Simulation summary

Within r2SCAN, Zr₂TiSnTe₈ in P2/m (remark: doubtful: it includes the strain energy of another functional's geometry) is found to have an enthalpy of formation of -0.74 eV/atom.
Within PET-OMat-S+D3(BJ) (machine-learned potential), a 2D sheet of Bi₆SSe₄Te₄ is found to have an enthalpy of formation of -0.27 eV/atom.
TaSbO₅ in I4mm was studied in SevenNet-l3i5 (machine-learned potential), where its enthalpy of formation equals -1.91 eV/atom.
Within PBEsol, MgAc4HgGe2 in R-3m is found to have an enthalpy of formation of -0.43 eV/atom.
Within r2SCAN, LaNbO₄ in P4̄m2 is found to have an enthalpy of formation of -3.05 eV/atom.
Within PBE, Zr₃N in R3̄c is found to have an enthalpy of formation of -1.03 eV/atom.
Sn4SSeTe2 in Pm was studied in PBEsol (remark: doubtful: it includes the strain energy of another functional's geometry), where its enthalpy of formation equals -0.31 eV/atom.
Eu3Ir3Sb4 in I-43d was studied in PBE+U, where its enthalpy of formation equals -0.51 eV/atom.
Within vdW-DF-cx, LaYAl₂S₆ in R32 is found to have an enthalpy of formation of -1.84 eV/atom.
V₃MoSe₆Te₂ in Pm was studied in PET-OMat-S (machine-learned potential) (remark: doubtful: it includes the strain energy of another functional's geometry), where its enthalpy of formation equals -0.59 eV/atom.
Within rev-vdW-DF2, Ge₃Ga₂S₆ in R3m is found to have an enthalpy of formation of -0.49 eV/atom.
PdFe3 in Cmmm was studied in LDA (remark: doubtful: it includes the strain energy of another functional's geometry), where its enthalpy of formation equals 0.16 eV/atom.
Experiment gives YN (Fm-3m) a formation enthalpy of -71 kcal/mol, or -1.54 eV/atom (298 K). YN in P6₃/mmc was studied in PBEsol, where its enthalpy of formation equals -1.76 eV/atom.
Zr₄C₃N in Pm3̄m was studied in PBEsol, where its enthalpy of formation equals -1.23 eV/atom.
TiVRe in Imma was studied in r2SCAN (remark: doubtful: it includes the strain energy of another functional's geometry), where its enthalpy of formation equals -0.35 eV/atom.
antiperovskite Y₃InC was studied in r2SCAN, where its enthalpy of formation equals -0.74 eV/atom.
Within PBE, SrSc₂NbO₆ in R32 is found to have an enthalpy of formation of -2.89 eV/atom.
Within PBEsol, NaSr2SiBr in P4mm is found to have an enthalpy of formation of -0.68 eV/atom.
Co₂PbSb₃O₈ in Ama2 was studied in PBE+U, where its enthalpy of formation equals -1.56 eV/atom.
Within PBE, Sn₂SSe₃ in P3m1 (remark: doubtful: it includes the strain energy of another functional's geometry) is found to have an enthalpy of formation of -0.04 eV/atom.
NaGa₃Al in P6/mmm was studied in r2SCAN, where its enthalpy of formation equals -0.03 eV/atom.
AuAg₉InGe in Pm was studied in r2SCAN (remark: doubtful: it includes the strain energy of another functional's geometry), where its enthalpy of formation equals 0.02 eV/atom.
Within PBE+D3(BJ), HfSn₃Se₈ in P2/m is found to have an enthalpy of formation of -0.58 eV/atom.
Ge₄Se₃Te in Pm was studied in SCAN (remark: doubtful: it includes the strain energy of another functional's geometry), where its enthalpy of formation equals -0.13 eV/atom.